Simulation summary

rev-vdW-DF2 gives RhCl adsorbed on Al/Rh-terminated RhAl(110) a shortest Rh-Al distance (adsorbate Rh, surface Al) of 2.33 Å, a shortest adsorbate-surface Rh-Rh bond length of 2.70 Å, a shortest Cl-Rh distance (adsorbate Cl, surface Rh) of 2.52 Å and a d_Rh–Cl of the adsorbed species of 2.38 Å.